CsRbAuP (space group Amm2, No. 38), germanium substitutional on phosphorus (6-fold site), 1 out of 8; r2SCAN meta-GGA; net spin moment of the cell: 1 μB; largest spin moment on one atom: 0.243 μB
ordered Mg₀.₅Cd₀.₅S₀.₂₅Te₀.₇₅ (space group C2, No. 5), arsenic substitutional on tellurium (site 2 of 2), 1 out of 12; DFT (PBEsol) (remark: doubtful: the moment doesn't fit the electron count, so bands are partly filled on this k-mesh); net spin moment of the cell: 0.889 μB; largest spin moment on one atom: 0.310 μB
monoclinic GaTe (space group C2/m), Hg substituting for Ga (site 1 of 3), 16.7% Hg; rVV10 (remark: doubtful); net spin moment of the cell: 0.097 μB; largest spin moment on one atom: 0.050 μB
Ca₂HfPbO₆ (space group P2₁/c, No. 14), nitrogen substitutional on oxygen (site 1 of 3), 1 out of 24; r2SCAN+rVV10; net spin moment of the cell: 1 μB; largest spin moment on one atom: 0.738 μB